As substituting for P in BP [I-4m2] (under +1.6% of biaxial strain in the (001) plane, 1 in 16) was studied in BLYP+D3(BJ), where its computed largest energy gap near the Fermi level equals 1.330 eV and its computed electronic gap between occupied and empty levels equals 1.330 eV. Experimentally, undoped BP (zinc blende, F-43m) has a band gap of 2.0 eV.